Crystal; Space group; Case; Functional; Result
tetragonal LaAg₂Zn₂; I4/mmm, no. 139; -; DFT-r2SCAN; "length of lattice vector a 4.331 Å; lattice parameter c 11.09 Å; theoretical density 7.745 g cm⁻³; average nearest-neighbor distance 2.724 Å; shortest interatomic distance 2.510 Å"
tetragonal LiCdPSe₄; I4̄, no. 82; -; DFT-r2SCAN; "length of lattice vector a 6.274 Å; lattice parameter c 9.678 Å"
ordered GaTe₀.₅S₀.₅; -; Ga-site Zn (ZnGa) (next to 1 Ga and 3 Te) in a sheet, substitution level 1/18; DFT-r2SCAN; "length of lattice vector a 3.818 Å; vertical height h between the lowest and highest atoms 4.910 Å; avg. dopant–NN distance (4 neighbors) 2.570 Å; per-atom area change ΔA/A0 -1.892 %"
orthorhombic TiMo; Pmmn, no. 59; -; DFT-r2SCAN; "length of lattice vector a 4.481 Å; length of lattice vector b 6.335 Å; lattice parameter c 9.019 Å; theoretical density 7.463 g cm⁻³; average nearest-neighbor distance 2.666 Å; shortest interatomic distance 2.591 Å"